Calculated properties

1. B2H6 on a Ge(100)-(2×1) slab whose dimers each hold one OH and one H, with all OH on the same side of the row, coverage 0.78 × 10¹⁴ cm⁻², molecular state: HSE06-D3//r2SCAN+rVV10 (remark: not checked against measurements) adsorption energy (negative if bound) -0.34 eV
2. SiH3SiH2SiH2 on Co/Si-terminated CoSi(100) with 3.4 preadsorbed CO per nm², supercell area of 1.17 nm²: rev-vdW-DF2 (remark: this method missed its lab check on clean surfaces; an adsorbate has partly split; an adsorbed state may be short-lived) change in adsorption energy from the clean surface (positive if weaker) 0.65 eV